Calculated properties

Boltzmann equation in r²SCAN+U predicts that Fe5(PO4)4 in P-1 (temperature: 300) (remark: without scattering by spins) has a mean phonon thermal conductivity κ_ph at room temperature calculated using r2SCAN with a Hubbard U correction of 3.53 W/m·K, a minimum over directions of the lattice thermal conductivity κ_l at room temperature from Boltzmann transport using r2SCAN with a Hubbard U correction of 2.29 W/m·K and a r2SCAN+U Boltzmann-transport phonon thermal conductivity anisotropy factor (highest/lowest direction) at room temperature of 2.12. Boltzmann equation in r²SCAN+U predicts that Tc3Ni34O40 in I4/mmm, No. 139 (remark: without scattering by spins) has a mean phonon thermal conductivity κ_ph at room temperature calculated using r2SCAN with a Hubbard U correction of 15.6 W/m·K.